Formula  System  Method  Remark  Result
Si  Al at a substitutional site complexed with In at a substitutional site, net spin 0 μB at charge 0 and 1 μB at charge -1  HISS + one-dimensional multiphonon theory with HSE06 coupling  from an extrapolated curve; other routes probably dominate; such values missed their lab check badly, and real capture can be far faster  hole trapping cross-section at 300 K, direct multiphonon mechanism, trap charge -1 before capture 7.9e-20 cm²
monoclinic Hf0.5Zr0.5O2 (P21/c) alloyed with Sc and Mo at 12.5% and 6.25% of the metal sites, respectively  stress-free, one quasi-random Hf13Zr13Sc4Mo2O64 cell  r2SCAN+rVV10  -  average AIM (Bader) charge of Sc 2.12 e; average AIM (Bader) charge of Hf 2.72 e; average AIM (Bader) charge of Zr 2.68 e; average AIM (Bader) charge of Mo 2.85 e; average AIM (Bader) charge of O -1.32 e